Simulation summary

hydroxylated hexagonal La2O3(0001), with 10.0 OH per nm², surface O atom (bonded to H and 2 La, and to Si of the adsorbate; donating an H bond to Cl; 0.3 Å above the adsorbate-free surface's top heavy atom; one of 2 alike) beside reacted SiH2Cl2 (split into SiH2 (on O) and 2 × Cl (on La)), coverage 0.83 per nm² by r2SCAN ΔSCF on r2SCAN+rVV10 geometries (remark: its lab check passed, but had no case like this; one of several forms of this termination; the surface is metastable, as it has a lower form; the substrate's O line converged slowly; other products may be lower; a little less sure, as it converged slowly) -> ΔE_B(O 1s) relative to the substrate line 4.47 eV, final-state component of the O 1s CLS (referenced to the substrate line) 1.61 eV
a-HfO2/a-InGa3Zn2O8 stack, O atom (bonded to 1 Zn at 1.97 Å and 3 Hf at 2.00 to 2.58 Å; 3.6 Å from the defect's centre; 1.6 Å into the amorphous HfO2 from the interface) at an O vacancy (charge +2; 1.1 Å into the amorphous HfO2 from the interface) in a stack by HSE06 ΔSCF (remark: atoms' shifts narrowly missed their lab check; one small model of the interface; includes a wider rearrangement of the stack) -> O 1s core-level shift with respect to the mean binding energy in the interior of a-HfO2 without the defect 0.63 eV
bare W(110), O atom (in C5H7CuO2; bonded to C and Cu) of the adsorbed product of the step Cu(acac)2 → Cu(acac)* + acac*, coverage 0.88 per nm² by PBEsol ΔSCF on r2SCAN+rVV10 geometries (remark: not checked against measurements; the product may have lower forms) -> XPS chemical shift of O 1s vs. O bonded to 2 H in H2O(g) (adsorbate-free surface work function added) -3.62 eV
Si4O5N2 on (001) silicon, O atom (bonded to 2 Si at 1.63 to 1.64 Å with an angle of 130°; 0.2 Å from the defect's centre; 3.2 Å into the amorphous Si4O5N2 from the interface) at an N vacancy (charge 0; spin moment 1 μB; 3.0 Å into the amorphous Si4O5N2 from the interface) in a stack by HSE06 ΔSCF (remark: atoms' shifts narrowly missed their lab check; one small model of the interface; the mean of any spin-split line; atoms move off their sites) -> O 1s core-level shift with respect to the mean binding energy in the interior of a-Si4O5N2 without the defect -0.63 eV
amorphous Al2O3 film on a β-Ga2O3(-201) substrate, O atom (bonded to 3 Ga at 1.88 to 1.97 Å; 4.8 Å from the defect's centre; 1.4 Å into the β-Ga2O3 from the interface) at an O vacancy (charge 0; 6.0 Å into the β-Ga2O3 from the interface) in a stack by HSE06 ΔSCF (remark: atoms' shifts narrowly missed their lab check; one small model of the interface; the glass has partly ordered) -> O 1s CLS vs. the mean O 1s line in pristine β-Ga2O3 -0.51 eV
monoclinic HfO2, pair made of substitutional calcium on the hafnium site and a copper interstitial (Ca(Hf)–Cu(i)), charge +1, atom: O with 1 Cu at 1.82 Å, 2 Hf at 2.11 to 2.19 Å and 1 Ca at 2.32 Å, 1.8 Å from the defect by r2SCAN ΔSCF (remark: such values missed their lab check; less sure, as charge may have moved towards the hole) -> O 1s XPS chemical shift vs. the equivalent site in the defect-free crystal 0.67 eV, O 1s core-level shift with respect to the site-averaged pristine bulk value 0.43 eV, final-state contribution to the O 1s core-level shift relative to the same site in the perfect crystal -0.52 eV
beta-Ga2O3 (space group C2/m, no. 12), pair made of substitutional beryllium on the gallium site and a lithium interstitial (Be(Ga)–Li(i)), charge 0, on the Ga site with 4 O at 1.84 to 1.87 Å, atom: O with 1 Be at 1.59 Å, 1 Li at 1.79 Å and 2 Ga at 1.97 Å, 1.6 Å from the defect by r2SCAN ΔSCF (remark: such values missed their lab check) -> O 1s XPS chemical shift vs. the equivalent site in the defect-free crystal 0.19 eV, O 1s core-level shift with respect to the site-averaged pristine bulk value -0.03 eV, initial-state contribution to the O 1s core-level shift relative to the same site in the perfect crystal -0.13 eV, final-state contribution to the O 1s core-level shift relative to the same site in the perfect crystal 0.32 eV
4H-SiC(11-20)/SiO2 interface structure, O atom (bonded to 2 Si at 1.62 to 1.63 Å with an angle of 139°; 3.2 Å from the defect's centre; 3.5 Å into the amorphous SiO2 from the other interface) at interstitial C (charge -1; spin moment 1 μB; 4.5 Å into the amorphous SiO2 from the interface) in a stack by PBEsol ΔSCF on HSE06 geometries (remark: atoms' shifts narrowly missed their lab check; one small model of the interface; the mean of any spin-split line) -> O 1s core-level shift (CLS) referenced to the same atom in the defect-free cell -0.31 eV
Si2N2O (space group Cmc21), Sc on Si's site, charge -1, atom: O with 1 Si at 1.59 Å and 1 Sc at 1.91 Å, 1.9 Å from the defect by PBEsol ΔSCF on r2SCAN geometries (remark: such values missed their lab check) -> change in oxygen 1s binding energy from its perfect-crystal value -2.17 eV
amorphous 5:1:6 indium-gallium-zinc oxide, O atom (of a hydroxyl; neighbours Zn at 1.94 Å (which has 4 O), Zn at 1.95 Å (3 O); H at 0.976 Å; 0.98 Å from the defect) at interstitial H (charge -1; as a hydroxyl; nearest metals Zn at 2.5 Å, Zn at 2.6 Å, Ga at 2.6 Å, Zn at 2.7 Å and Zn at 3.0 Å) by r2SCAN ΔSCF (remark: a learned potential made the glass; it may ionize in a larger cell; metals trap two of the electrons, and in HSE06 such forms are almost never as stable as charge +1; includes a lasting rearrangement of the glass; without the cell's charged background, about 0.2 eV higher per unit of positive charge) -> O 1s chemical shift in binding energy, referenced to the average of all O sites in the defect-free film 0.51 eV
(101) surface of α-cristobalite SiO2 with a single-silanol density of 4.9 nm⁻², O atom (in C3H7O2V; bonded to V) of the adsorbed product of the step O-VO(OiPr)2* + H → O-VO(OiPr)* + iPrOH (earlier: VO(OiPr)3 binds at O-H and loses OiPr as iPrOH), surface concentration Γ = 0.61 nm⁻² by HSE06 ΔSCF on r2SCAN+rVV10 geometries (remark: not checked against measurements; the product may have lower forms) -> core-level O 1s binding-energy shift (relative to O bonded to V in gaseous VO(OiPr)3) -0.32 eV
bare zinc-blende ZnS(110), O atom (bonded to Mo, and to Zn of the surface; one of 2 alike) of intact adsorbed MoO2Cl2, surface concentration Γ = 0.82 nm⁻² by HSE06 ΔSCF on r2SCAN+rVV10 geometries (remark: not checked against measurements; less sure, as electrons probably drifted into a level that the hole pulls down) -> chemical shift ΔE_b of the oxygen 1s binding energy relative to oxygen bonded to molybdenum in MoO2Cl2 vapour -1.57 eV
amorphous In-Ga-Zn oxide (In:Ga:Zn = 1:2:1), O atom (of those within 4 Å) whose 1s level changes most at an O vacancy (charge 0) by LAK ΔSCF on r2SCAN geometries (remark: not checked against measurements; a learned potential made the glass; some sites include a lasting rearrangement of the glass) -> avg. ΔBE(O 1s) (32 sites, vs. mean O BE of the defect-free film) -0.13 eV, lowest O 1s core-level shift among 32 sites, relative to the mean O 1s binding energy of the defect-free film -1.15 eV, XPS binding-energy shift of O 1s from the oxygen average in the defect-free film (highest value among 32 sites) 0.66 eV, site-to-site variation (1σ) in the O 1s core-level shift across 32 sites 0.48 eV, average O 1s binding energy of the 7 sites bonded to 2 Ga and 1 Zn minus the average for O in the defect-free film 0.13 eV, average O 1s binding energy of the 3 sites bonded to 2 In and 1 Ga minus the average for O in the defect-free film -0.39 eV
a-Al2O3/a-SiO2 stack, O atom (bonded to 1 H at 1.02 Å, 1 Si at 1.75 Å and 1 Al at 1.85 Å; bonded to the added H; 0.5 Å into the amorphous SiO2 from the interface) at interstitial H (charge +1; 0.1 Å into the amorphous Al2O3 from the interface) in a stack by HSE06 ΔSCF (remark: atoms' shifts narrowly missed their lab check; one small model of the interface; includes a wider rearrangement of the stack) -> O 1s core-level shift (CLS) referenced to the same atom in the defect-free cell 2.39 eV
amorphous 4:1:1 indium-gallium-zinc oxide, O atom (of a hydroxyl; neighbours In at 2.23 Å (which has 5 O), In at 2.24 Å (6 O), In at 2.27 Å (6 O); H at 0.987 Å; 0.99 Å from the defect) at two interstitial H from a split H2 (charge 0; as one H on metal and a hydroxyl; the metals nearest to either H are In at 1.8 Å, In at 2.6 Å, In at 2.6 Å, In at 2.6 Å and In at 2.7 Å) by r2SCAN ΔSCF (remark: a learned potential made the glass) -> O 1s chemical shift in binding energy, referenced to the average of all O sites in the defect-free film 1.83 eV
HfO2 on (001) silicon, O atom (bonded to 1 H at 0.96 Å and 2 Hf at 2.13 to 2.18 Å; bonded to the added H; 2.3 Å into the amorphous HfO2 from the interface) at an O vacancy with added H (charge +1; 1.7 Å into the amorphous HfO2 from the interface) in a stack by PBEsol ΔSCF on HSE06 geometries (remark: atoms' shifts narrowly missed their lab check; one small model of the interface; atoms move off their sites; the passivant doesn't stay bonded at the defect) -> O 1s core-level shift with respect to the mean binding energy in the interior of a-HfO2 without the defect 1.62 eV, initial-state contribution to the O 1s core-level shift relative to the mean line position inside defect-free amorphous HfO2 1.09 eV, total minus initial-state O 1s BE shift, both measured from the mean line inside the amorphous HfO2 with the defect absent 0.53 eV
amorphous InGaZnO4 generated with a cooling rate of 3 K/ps, O atom (of a hydroxyl; neighbours Ga at 1.83 Å (which has 4 O), Zn at 1.97 Å (5 O); H at 1.002 Å; 1.0 Å from the defect) at interstitial H (charge -1; as a hydroxyl; nearest metals Ga at 2.4 Å, Zn at 2.4 Å, In at 2.5 Å, In at 2.8 Å and Ga at 3.3 Å) by r2SCAN ΔSCF (remark: a learned potential made the glass; it may ionize in a larger cell; metals trap two of the electrons, and in HSE06 such forms are almost never as stable as charge +1; includes a lasting rearrangement of the glass; without the cell's charged background, about 0.2 eV higher per unit of positive charge) -> O 1s chemical shift in binding energy, referenced to the average of all O sites in the defect-free film 1.36 eV
Hf0.5Zr0.5O2 on Si(001) with an interfacial SiO2 layer, O atom (bonded to 1 H at 0.97 Å, 1 Si at 1.70 Å and 1 Zr at 2.22 Å; bonded to the added H; 2.3 Å into the amorphous SiO2 from the SiO2/Hf0.5Zr0.5O2 interface nearest the channel's lower face) at interstitial H (charge +1; 2.8 Å into the amorphous SiO2 from the SiO2/Hf0.5Zr0.5O2 interface nearest the channel's lower face) in a stack by r2SCAN ΔSCF on HSE06 geometries (remark: atoms' shifts narrowly missed their lab check; one small model of the interface) -> E_B(O 1s) − mean E_B(O 1s, interior of defect-free a-SiO2 on the upper channel face) 1.44 eV
indium zinc oxide (amorphous, 5 In per 1 Zn), O atom (of a hydroxyl; neighbours In at 2.13 Å (which has 6 O), In at 2.29 Å (5 O), In at 2.36 Å (6 O); H at 0.968 Å; 0.97 Å from the defect) at interstitial H (charge +1; as a hydroxyl; nearest metals In at 2.5 Å, In at 2.6 Å, In at 2.7 Å, In at 2.8 Å and In at 3.2 Å) by LAK ΔSCF on r2SCAN geometries (remark: a learned potential made the glass; without the cell's charged background, about 0.2 eV higher per unit of positive charge) -> O 1s chemical shift in binding energy, referenced to the average of all O sites in the defect-free film 1.69 eV
SiO2 on (110) silicon, O atom (bonded to 2 Si at 1.61 to 1.65 Å with an angle of 153°; 3.2 Å from the defect's centre; 0.4 Å into the amorphous SiO2 from the interface) at interstitial O (charge 0; 0.3 Å into the Si from the interface) in a stack by PBEsol ΔSCF on HSE06 geometries (remark: atoms' shifts narrowly missed their lab check; one small model of the interface) -> O 1s core-level shift with respect to the mean binding energy in the interior of a-SiO2 without the defect -0.88 eV, initial-state contribution to the O 1s core-level shift relative to the mean line position inside defect-free amorphous SiO2 0.11 eV, total minus initial-state O 1s BE shift, both measured from the mean line inside the amorphous SiO2 with the defect absent -0.99 eV
amorphous In-Ga oxide (In:Ga = 1:1), O atom (neighbours Ga at 1.86 Å (which has 4 O), Ga at 1.95 Å (4 O), In at 2.06 Å (6 O); 2.61 Å from the defect) at an O vacancy holding two H (charge 0; as two H on metals; the missing O was bonded to 2 In and 1 Ga; nearest metals Ga at 1.7 Å, In at 2.2 Å, In at 2.2 Å, In at 3.6 Å and Ga at 3.7 Å) by HSE06 ΔSCF on r2SCAN geometries (remark: not checked against measurements; a learned potential made the glass) -> O 1s chemical shift in binding energy, referenced to the average of all O sites in the defect-free film -0.30 eV
amorphous HfO2 on amorphous In2O3, O atom (bonded to 4 In at 2.08 to 2.21 Å; 2.0 Å from the defect's centre; 3.8 Å into the amorphous In2O3 from the interface) at an O vacancy (charge +2; 2.6 Å into the amorphous In2O3 from the interface) in a stack by r2SCAN ΔSCF on HSE06 geometries (remark: atoms' shifts narrowly missed their lab check; one small model of the interface; includes a wider rearrangement of the stack) -> O 1s core-level shift (CLS) referenced to the same atom in the defect-free cell 0.90 eV
gallium zinc oxide (amorphous, 1 Ga per 5 Zn), O atom (neighbours Ga at 1.98 Å (which has 4 O), Zn at 1.99 Å (4 O), Zn at 2.01 Å (4 O), Zn at 2.01 Å (4 O); 2.51 Å from the defect) at interstitial H (charge -1; as H on metal; nearest metals Zn at 1.7 Å, Ga at 1.8 Å, Zn at 2.2 Å, Zn at 3.0 Å and Zn at 3.1 Å) by r2SCAN ΔSCF (remark: not checked against measurements; a learned potential made the glass; usually not the lowest form at this charge; without the cell's charged background, about 0.2 eV higher per unit of positive charge) -> O 1s chemical shift in binding energy, referenced to the average of all O sites in the defect-free film 0.14 eV
indium gallium oxide (amorphous, 1 In per 5 Ga), O atom (neighbours Ga at 1.89 Å (which has 4 O), Ga at 1.93 Å (5 O), In at 2.25 Å (6 O), Ga at 2.26 Å (5 O)), defect-free quenched configuration #6 by LAK ΔSCF on r2SCAN geometries (remark: not checked against measurements; a learned potential made the glass) -> O 1s chemical shift in binding energy, referenced to the average of all O sites in the defect-free film 0.41 eV